crystal & case & theory & remark & IR intensity gain per cell, expressed as a single line of equal peak height [km/mol] \\
\hline
H/Si(001)-(2×1) (fully covered apart from the reacting sites) & gain peak (mostly the Si-H stretch of SiH2 bonded to C and Cl) in the infrared difference spectrum (after less before, reacting groups only, field normal to the surface, 20 cm-1 line width) of the step SiH2Cl2(g) → SiH2Cl* + Cl* (at the two atoms of one dimer (bare Si and bare C)), slab model with a cell area of 2.4 nm² & r2SCAN+rVV10 & not checked against measurements; this method's intensities are noisy on Si and Ge, and weak ones by twofold or more; the product may have lower forms & 4.4 \\